First-principles data

the aqueous cleavage of the Si-O bond of Si(OH)2F-OSi(OH)3 (a cluster model of SiO2) by HF with HCl, 3 further explicit waters, etchant at 1 mol/L, its parts already together, associative path / ωB97M-V/SMD//B3LYP-D4 (remark: this method missed its lab check; the change with temperature is unreliable) / Gibbs free energy barrier at 80 °C (largest rise from the reactants or any preceding minimum): 49.3 kJ/mol / log10(k_Eyring/s⁻¹) per bond at 80 °C with 1 mol/L pre-associated etchant: 5.6